First-principles data

| compound | symmetry | functional | result |
|---|---|---|---|
| tetragonal Al5NiPd4 | P4/mmm, tetragonal | r2SCAN | Bader volume averaged over Ni sites 18.0 Å3; Bader volume averaged over Pd sites 21.6 Å3; Bader volume averaged over Al sites 6.6 Å3 |
| tetragonal BGaNa2S4 | I-4, tetragonal | r²SCAN shifted to the HSE06 gap | threshold energy for direct absorption of 1 per micrometer 4.43 eV; computed onset–gap separation (E_onset − E_gap) 0.14 eV; threshold energy for direct absorption of 10 per micrometer 4.82 eV; 589 nm absorption coefficient due to k-conserving transitions 0.00 per μm; ideal solar cell efficiency for a 0.5 μm thick absorber with direct absorption only 0.0 % |